Calculated properties

compound & symmetry & case & method & remark & result \\
\hline
hexagonal RuAu3 & No. 187 & - & PBEsol+DMFT & - & largest long-lived d-shell local moment in the paramagnetic state 0.711 μB; instantaneous d-shell moment (maximum over sites) 1.716 μB; QP mass enhancement 1.598 \\
monoclinic SrAu2AgZn2 & No. 12 & - & r²SCAN+D3(BJ) & - & N(E) within ~0.4 eV of EF 0.338 states/eV per atom \\
trigonal CaCd5As4 & No. 164 & - & PET-MAD-S 1.6 (machine-learned potential) & - & average volume per atom 23.7 Å³/atom \\
orthorhombic ScSeF & No. 63 & - & DFT-PBEsol & - & compression modulus 65 GPa \\
rhombohedral AgPdSn & No. 166 & - & DFT-HSE06 & - & calculated band gap 0.00 eV \\
orthorhombic VNO2F6 & No. 65 & at 1 GPa & PET-OMat-S+D3(BJ) (machine-learned potential) & without LO-TO splitting & highest Γ-point phonon frequency 2455 cm⁻¹ \\
triclinic RbScTeSe & No. 1 & - & DFT-r2SCAN & doubtful & average electron effective mass 0.71 mₑ \\
tetragonal Hf3Te2 & No. 139 & +1.5% equibiaxial strain in (001), other strain components zero & HSE06+D3(BJ) & - & N(E) within ~0.2 eV of EF 0.343 states/eV per atom; avg. in-plane stress (+ = tension) 4.060 GPa \\